Computed values

Task: estimate the B2GP-PLYP-D3(BJ)//ωB97X-D3(BJ) result for the electron-induced heterolytic cleavage NiBr(NH2) → Ni(NH2)⁺ + Br⁻ in the gas phase (remark: not checked against measurements).
Answer: thermodynamic energy threshold E_thr at 0 K 7.51 eV

Q: What does B2GP-PLYP-D3(BJ)//ωB97X-D3(BJ) give for the gas-phase dissociative ionization e⁻ + SiH2(SMe2) → SiH(SMe2)⁺ + H + 2 e⁻ (remark: not checked against measurements)?
A: The thermodynamic energy threshold E_thr at 0 K is 9.39 eV.

Q: What does r2SCAN+rVV10 give for a supported Rh_3 cluster on bare TiN(100) (lowest-energy flat-lying configuration)?
A: The shortest Rh-Rh bond length in the cluster is 2.59 angstrom, the closest contact with a surface N atom is 1.92 angstrom, the total Bader charge of the cluster is -1.07 e, the net Hirshfeld spin moment of the cluster is 0.0 Bohr magnetons and the cluster–support adhesion energy, E_adh (gas-phase cluster fixed in the adsorbed geometry as reference, positive for binding) is 9.15 eV.

Task: estimate the optB88-vdW//rev-vdW-DF2 result for the reaction Ru(dmpd)2* → Ru(dmpd)* + dmpd* on Ru(0001) (dmpd: 2,4-dimethylpentadienyl) (remark: this method puts whole depositions too far uphill).
Answer: ΔE_rxn (species adsorbed separately) -3.02 eV

Task: estimate the r2SCAN-D4//ωB97X-D3(BJ) result for the gas-phase dissociative ionization e⁻ + InMe(nBu) → InMe + nBu⁺ (rearranged) + 2 e⁻ (remark: not checked against measurements).
Answer: thermodynamic energy threshold E_thr at 0 K 7.99 eV

Task: estimate the RPBE//rev-vdW-DF2 result for the reaction Zr(Cp)* + H* → Zr* + CpH* on Si-terminated ZrSi2(021) (axes c < a < b) (remark: this method puts whole depositions too far uphill).
Answer: ΔE_rxn (species adsorbed separately) 2.28 eV

Task: estimate the ωB97M-V without VV10//ωB97X-D3(BJ) result for gaseous MgClBr (name: bromochloromagnesium).
Answer: μ 0.16 D

Task: estimate the r2SCAN-D4//ωB97X-D3(BJ) result for the electron-induced heterolytic cleavage MoCl2Br3 → MoCl2Br2⁺ + Br⁻ in the gas phase (remark: not checked against measurements).
Answer: thermodynamic energy threshold E_thr at 0 K 6.51 eV